When H_i defect in amorphous In-Sn-Zn oxide, cation ratio In:Sn:Zn = 3:1:2 (sample-averaged) is calculated with HSE06 (remark: a learned potential made the glass; not checked against measurements; the RPA puts such levels lower in energy; some of its traps are shallow in r2SCAN, and may ionise in a larger cell), the transition level below conduction band (+1/-1, between each charge's most stable site) is -0.76 eV.
We ran HSE06 (relaxed in HSE06) on interstitial H in amorphous In-Sn oxide (In:Sn = 9:1) (153-atom sample no. 3) (remark: a learned potential made the glass; not checked against measurements; the RPA puts such levels lower in energy) and found that its transition level below conduction band (+1/-1, between each charge's most stable site, counting only the hydride at -1) is -1.32 eV and its transition level below conduction band (+1/-1, between each charge's most stable site) is -1.06 eV.
When O_i defect in amorphous In-Ga-Zn oxide, cation ratio In:Ga:Zn = 2:3:1 (at a site where it relaxes in charge state 0 to a peroxide ion, with O–In bonds of 2.11 and 2.17 Å on one O and 2.12 and 2.12 Å on the other) is calculated with r2SCAN (remark: a learned potential made the glass; not checked against measurements, and a related check on crystals missed; a single hole may be bound too weakly; one site in one model; includes a lasting rearrangement of the glass; a lower form of another sort isn't counted; the holes would rather be in the valence band), the transition level below conduction band (-1/-2) is 1.45 eV and the transition level above valence band (-1/-2) is -0.05 eV.
When hydrogen interstitial defect in a-In-Si-O, In/Si = 5/1 (155-atom model no. 4) is calculated with HISS (remark: a learned potential made the glass; not checked against measurements), the transition level below conduction band (+1/-1, between each charge's most stable site, counting only the hydride at -1) is -0.65 eV and the transition level below conduction band (+1/-1, between each charge's most stable site) is -0.35 eV.
When Co on Si's site in GeSi3 (space group P-4m2) (an ordered alloy, on the 1c site with 4 Si neighbours at a mean 2.36 Å) is calculated with DD-RSH-CAM (remark: less sure for a partly filled d or f shell; a charge may not be stable; this method missed its lab check), the transition level below conduction band (-1/-2) is 0.23 eV.
We ran DD-RSH-CAM on substitutional Si on the Mo site in 2H-molybdenum(IV) sulfide and found that its transition level below conduction band (-1/-2) is 0.60 eV.
When one N atom replacing one O atom in amorphous Ga-Zn oxide (Ga:Zn atomic ratio 2:1) (average of 3 substituted O sites with 2 Ga and 2 Zn neighbors) is calculated with HSE06 (remark: a learned potential made the glass; not checked against measurements, and a related check on crystals missed; a single hole may be bound too weakly), the transition level below conduction band (+1/0) is 1.28 eV, the transition level below conduction band (0/-1) is 1.65 eV, the transition level above valence band (+1/0) is 1.78 eV and the transition level above valence band (0/-1) is 1.42 eV.
When hydrogen interstitial defect in a-In-Si-O, In/Si = 14/1 (152-atom model no. 6) is calculated with DD-PBE0 (remark: a learned potential made the glass; not checked against measurements), the transition level below conduction band (+1/-1, between each charge's most stable site, counting only the hydride at -1) is -1.20 eV and the transition level below conduction band (+1/-1, between each charge's most stable site) is -0.77 eV.
We ran rev-vdW-DF2 on substitutional defect In_W in an unsupported 2H-WS2 sheet one monolayer thick (remark: such values missed their lab check) and found that its transition level below conduction band (-1/-2) is -0.21 eV.
We ran r2SCAN on oxygen interstitial defect in a-In-Zn-O, In/Zn = 1/3 (at a site where it rests at charge 0 as a peroxide ion, with O bonded to Zn at 2.01 Å, Zn at 2.09 Å, In at 2.21 Å, and O bonded to Zn at 1.97 Å, In at 2.15 Å) (remark: a learned potential made the glass; not checked against measurements, and a related check on crystals missed; a single hole may be bound too weakly; one site in one model) and found that its transition level below conduction band (0/-1) is 0.15 eV, its transition level below conduction band (-1/-2) is 0.57 eV, its transition level above valence band (0/-1) is 0.87 eV and its transition level above valence band (-1/-2) is 0.44 eV.
When P on N's site beside a vacancy of N in free-standing monolayer h-BN is calculated with rev-vdW-DF2 (remark: the conduction band edge is a weakly bound state; such values missed their lab check), the transition level below conduction band (+1/0) is 3.35 eV and the transition level below conduction band (0/-1) is 1.29 eV.
When O_i defect in amorphous In-Ga-Zn oxide, cation ratio In:Ga:Zn = 3:2:1 (site in which it sits as a peroxide ion with charge 0, the two O atoms having In neighbours at 2.11, 2.34, 2.56 Å and at 2.17, 2.26, 2.31 Å respectively) is calculated with r2SCAN (remark: a learned potential made the glass; not checked against measurements, and a related check on crystals missed; a single hole may be bound too weakly; one site in one model; includes a lasting rearrangement of the glass), the transition level below conduction band (0/-1) is 0.89 eV and the transition level above valence band (0/-1) is 0.56 eV.
When H_i defect in amorphous In-Si-Zn oxide, cation ratio In:Si:Zn = 3:1:2 (sample-averaged) is calculated with DD-PBE0 (remark: a learned potential made the glass; not checked against measurements; some of its traps are shallow in r2SCAN, and may ionise in a larger cell), the transition level below conduction band (+1/-1, between each charge's most stable site) is -0.04 eV.
We ran HSE06 (relaxed in HSE06) on interstitial O in amorphous In-Ga oxide (In:Ga = 1:1) (at a site where it rests at charge 0 as a peroxide ion, with O bonded to Ga at 1.89 Å, In at 2.21 Å, and O bonded to In at 2.15 Å, Ga at 2.27 Å, In at 2.37 Å) (remark: a learned potential made the glass; not checked against measurements, and a related check on crystals missed; one site in one model) and found that its transition level below conduction band (0/-1) is 1.20 eV, its transition level below conduction band (-1/-2) is 1.30 eV, its transition level above valence band (0/-2) is 1.36 eV, its transition level above valence band (0/-1) is 1.41 eV and its transition level above valence band (-1/-2) is 1.31 eV.
We ran r2SCAN on interstitial hydrogen in amorphous SnO2 (sample-averaged) (remark: a learned potential made the glass; not checked against measurements; the RPA puts such levels lower in energy) and found that its transition level below conduction band (+1/-1, between each charge's most stable site, counting only the hydride at -1) is -1.40 eV.
When one Cl atom replacing one O atom in amorphous Ga-Zn oxide (Ga:Zn atomic ratio 1:5) (on the site of a host O formerly bound to Zn (1.82 Å), Zn (2.05 Å), Zn (2.12 Å) and Zn (2.18 Å)) is calculated with DD-PBE0 (remark: a learned potential made the glass; not checked against measurements; one site in one model; one of its charges may have a lower form; includes a lasting rearrangement of the glass), the transition level below conduction band (+1/-1) is -0.26 eV.